Formula; Space group; System; Theory; Remark; Result
TaRu2Pt; I-4m2, no. 119; -; r²SCAN+rVV10; -; "DOS within ~0.2 eV of EF 0.592 states/eV per atom; Fermi-surface average of vF 4.278 10⁵ m/s"
Ni2CoGa; F-43m, no. 216; -; DFT-LDA; -; "DOS within ~0.2 eV of EF 1.495 states/eV per atom; Fermi-surface average of vF 1.584 10⁵ m/s; spin polarization ratio near the Fermi energy -62.75 %; maximum site-projected spin moment 1.056 μ_B"
TiTaIn2; P4/mmm; -; HISS; -; DOS within ~0.2 eV of EF 0.378 states/eV per atom
V6SiAs; Pm-3; -; r²SCAN-L; -; DOS within ~0.2 eV of EF 1.199 states/eV per atom
B2 RhIn; -; +1.6% biaxial strain in the (110) plane, other dimensions held; SCAN; -; "DOS within ~0.2 eV of EF 0.585 states/eV per atom; Fermi-surface average of vF 4.078 10⁵ m/s; total energy per atom referenced to zero strain 6.770 meV per atom; average in-plane normal stress (+ tensile, − compressive) 5.515 GPa"
Zr2Cd3; P4/nmm, no. 129; -; GGA-PBEsol; doubtful; DOS within ~0.2 eV of EF 0.677 states/eV per atom
CaFe2Si2; I4/mmm, no. 139; -; DFT-LDA; -; "DOS within ~0.2 eV of EF 0.917 states/eV per atom; spin polarization ratio near the Fermi energy -54.59 %; maximum site-projected spin moment 1.365 μ_B"
Sr2CuO3; Immm; -1.2% biaxial strain in the (001) plane; GGA-PBEsol; -; "DOS within ~0.2 eV of EF 0.118 states/eV per atom; total energy per atom referenced to zero strain 2.552 meV per atom; average in-plane normal stress (+ tensile, − compressive) -2.464 GPa"
YInGa; P3m1; -; r2SCAN meta-GGA; doubtful: it relaxed to a cell whose proportions differ from the given one's by over 8%; "DOS within ~0.2 eV of EF 0.369 states/eV per atom; Fermi-surface average of vF 6.376 10⁵ m/s"
Cu4SnSb; P4/mmm; on the lattice of Ag4SnSb; GGA-PBEsol; -; DOS within ~0.2 eV of EF 0.411 states/eV per atom
Zr3MoPt2; P4/mmm; -; r2SCAN meta-GGA; -; "DOS within ~0.2 eV of EF 0.813 states/eV per atom; direction-averaged ωp 4.688 eV; basal-plane Drude plasma energy ħω_p 4.876 eV; unscreened plasma frequency along c 4.285 eV; ⟨ρλ⟩ (orientational average) 10.90 10⁻¹⁶ Ω m²; in-plane ρλ product 9.626 10⁻¹⁶ Ω m²"
ZrIr2; Cmmm; -; HISS; -; DOS within ~0.2 eV of EF 0.426 states/eV per atom